Computed values

formula & space group & system & functional & calculated band gap [eV] & experimental value \\
\hline
As$_2$SSe$_2$ & R-3m & biaxially strained by +1.5% in the (0001) plane & B1WC & 0.89 & unstrained As2SSe2 (amorphous): optical gap = 1.62 eV (298 K, photon energy where absorption coefficient is about 8 cm-1, optical transmission) \\
Na$_4$BrCl$_3$ & Amm2 & - & hybrid DFT (HSE06) & 5.59 & - \\
Zr4MoAl3 & I4/mmm & - & DFT (LDA) & 0.00 & - \\
CsRbSe & F-43m & in the CsRbTe lattice & RS-DDH & 3.15 & - \\
Cu$_3$TaS$_2$Te$_2$ & Cmm2 & [010] axis strained uniaxially by +3% & hybrid DFT (HSE06) & 1.90 & - \\
Ge$_2$SiC & Pmm2 & +3% biaxial strain in (001), no Poisson relaxation & hybrid DFT (HSE06) & 0.00 & - \\
SrCaRu$_2$SiGe & P4mm & - & DFT-PBEsol & 0.00 & - \\
LiGaSeS & I2$_1$2$_1$2$_1$ & biaxially strained by -1.5% in the (001) plane & hybrid DFT (HSE06) & 3.70 & - \\